Simulation summary

Compound & Symmetry & Theory & Real relative permittivity (n² − k²) at 633 nm & Imaginary relative permittivity (2nk) at 633 nm \\
\hline
MoRu$_4$Al$_3$ & P4/mmm & DFT-r2SCAN & 16 & 26 \\
Zr$_5$GeSb$_3$ & P6$_3$/mcm & DFT-r2SCAN & -2.2 & 18 \\
Y$_2$Ga$_3$ & Fdd2 & DFT-r2SCAN & -0.99 & 21 \\
Pd$_2$PtCu & Cmmm & DFT-r2SCAN & -16 & 17 \\
NpSi$_2$ & I4$_1$/amd & DFT-r2SCAN & -2.4 & 21 \\
Ba2Pt4Zn3In & P-4m2 & DFT-r2SCAN & -8.0 & 15 \\
Sc3Au4Zn2 & Amm2 & DFT-r2SCAN & -5.5 & 20 \\
Ca3Mg4Ga4 & Immm & DFT-r2SCAN & 0.66 & 30 \\
Ba$_3$RhZn & Pmmn & r2SCAN+rVV10 & 0.26 & 15 \\
LaCuAl$_3$ & I$\bar{4}$m2 & DFT-r2SCAN & 3.4 & 24 \\
CrV2O6 & P42/mnm & r2SCAN+U & 5.3 & 4.9 \\
Sr$_3$Mg$_7$Ga$_4$ & C2/m & DFT-r2SCAN & -6.5 & 16 \\
Hf$_3$CuN & Cmcm & DFT-r2SCAN & 1.3 & 20 \\
TiVWMn & F$\bar{4}$3m & DFT-r2SCAN & 14 & 34 \\
samarium copper silicide (SmCu2Si2) & I4/mmm & DFT-r2SCAN & -0.02 & 20 \\
Sr2Pt3Ge & R-3m & DFT-r2SCAN & -8.4 & 14 \\
CaAu$_4$Ga$_2$Sn & R$\bar{3}$m & DFT-r2SCAN & -21 & 25 \\
BaCaSi & P$\bar{6}$2m & DFT-r2SCAN & 8.9 & 18 \\
Ca$_2$NiZn$_3$Ge$_4$ & P$\bar{4}$m2 & DFT-r2SCAN & 0.73 & 14 \\
CaPt$_2$B$_2$C & I4/mmm & DFT-r2SCAN & 4.7 & 18 \\
CaAu2ZnGa & I-4m2 & DFT-r2SCAN & -19 & 16 \\
HoZrSb & I4/mmm & r2SCAN+rVV10 & 3.3 & 13 \\
BaAg4In4 & P42/nmc & DFT-r2SCAN & -14 & 20 \\
Sc$_2$RuPt & P4/mmm & DFT-r2SCAN & -6.2 & 15 \\